Computed values

- V(110) on BeAl2O4(100) (olivine structure): r²SCAN+rVV10 (remark: this method failed a lab check: a work of adhesion's change between two substrates) work of separation (WoS) 2.21 J/m², adhesion work (no more than twice the surface energy of the metal) 2.21 J/m², equilibrium wetting angle θ_eq 104 °
- film of hexagonal ZrB2 (10-11) on tetragonal SnO2 (110): r²SCAN+rVV10 (remark: this method failed a lab check: work of separation) work of interfacial separation 2.34 J/m²
- P63/mmc CuScO2(10-10) on P-3m1 HfS2(0001): r²SCAN+rVV10 work of interfacial separation 0.331 J/m², minimum interfacial distance 2.92 Å, interface dipole -0.131 eV
- film of orthorhombic PtGe (001) on cubic MgO (100): r²SCAN+rVV10 (remark: this method failed a lab check: work of separation) work of interfacial separation 0.591 J/m²
- film of cubic Na2O (110) on trigonal Cs2PtC2 (10-10), lattice match 2: r²SCAN+rVV10 work of interfacial separation 0.321 J/m², minimum interfacial distance 2.86 Å, interface dipole 0.836 eV
- Fm-3m KCl(100) on R3m GeTe(11-20): r²SCAN+rVV10 work of interfacial separation 0.213 J/m², minimum interfacial distance 3.49 Å, interface dipole -0.420 eV
- bilayer HgCdAsBr: r²SCAN+rVV10 interlayer separation energy 0.362 J/m², shear-mode force constant per unit area 9.82 GPa/nm, gap between the layers' outermost nuclei 0.217 Å
- film of cubic K (110) on cubic TiW (110) [bcc (110)]: r²SCAN+rVV10 work of interfacial separation 1.07 J/m², minimum interfacial distance 3.36 Å, ΔΦ (K relative to TiW) -2.19 eV
- C2/m In2Ge2O7(010) on R-3m Sb2Te3(0001): r²SCAN+rVV10 work of interfacial separation 0.480 J/m², minimum interfacial distance 2.91 Å, interface dipole 0.861 eV
- film of orthorhombic LiC (011) on InSe (0001) [P63/mmc]: r²SCAN+rVV10 work of interfacial separation 0.220 J/m², minimum interfacial distance 2.98 Å, interface dipole -0.0554 eV
- film of hexagonal AuSn (0001) on hexagonal BN (0001): r²SCAN+rVV10 (remark: this method failed a lab check: work of separation) work of interfacial separation 0.436 J/m²
- film of W (100) [Im-3m] on cubic SrSe (100): r²SCAN+rVV10 (remark: this method failed a lab check: work of separation) work of interfacial separation 1.38 J/m²
- Im-3m W(110) on P-3m1 Pr2O2S(0001): r²SCAN+rVV10 (remark: this method failed a lab check: work of separation) work of interfacial separation 1.76 J/m²
- Pnma YF3(010) on Fd-3m La2Zr2O7(110): r²SCAN+rVV10 work of interfacial separation 0.742 J/m², minimum interfacial distance 2.19 Å, interface dipole 0.998 eV
- film of trigonal MgO2H2 (0001) on rhombohedral NaScO2 (0001): r²SCAN+rVV10 work of interfacial separation 1.12 J/m², minimum interfacial distance 1.93 Å, interface dipole 0.358 eV
- film of tetragonal Cu2ZnGeS4 (103) on tetragonal CuGaS2 (103), lattice match 2: r²SCAN+rVV10 work of interfacial separation 1.68 J/m², minimum interfacial distance 2.25 Å, interface dipole -0.711 eV
- film of orthorhombic YAlO3 (001) on cubic Lu2Sn2O7 (110), lattice match 2: r²SCAN+rVV10 work of interfacial separation 1.28 J/m², minimum interfacial distance 2.01 Å, interface dipole 0.295 eV
- Pt(001) on KMgF3(110) (cubic perovskite structure): r²SCAN+rVV10 (remark: this method failed a lab check: a work of adhesion's change between two substrates) work of separation (WoS) 0.590 J/m², adhesion work (no more than twice the surface energy of the metal) 0.587 J/m², equilibrium wetting angle θ_eq 140 °
- Fm-3m Pd(100) on Fm-3m CaS(100): r²SCAN+rVV10 (remark: this method failed a lab check: work of separation) work of interfacial separation 1.54 J/m²
- film of cubic NaI (100) on cubic BaS (100), lattice match 2: r²SCAN+rVV10 work of interfacial separation 0.243 J/m², minimum interfacial distance 2.85 Å, interface dipole 0.196 eV
- film of cubic TiN (100) on cubic BaZrO3 (100), lattice match 2: r²SCAN+rVV10 (remark: this method failed a lab check: work of separation) work of interfacial separation 0.912 J/m²
- Pnma Mg2SiO4(100) on Pmn21 Cu2ZnSiS4(110): r²SCAN+rVV10 work of interfacial separation 0.609 J/m², minimum interfacial distance 2.14 Å, interface dipole -1.33 eV
- P-3m1 HfSe2(0001) on Pbca ZnSb(001): r²SCAN+rVV10 work of interfacial separation 0.274 J/m², minimum interfacial distance 3.59 Å, interface dipole 0.573 eV
- film of cubic Ca (111) on tetragonal Nb5Se4 (110), lattice match 2: r²SCAN+rVV10 work of interfacial separation 1.42 J/m², minimum interfacial distance 2.76 Å, ΔΦ (Ca relative to Nb5Se4) -0.725 eV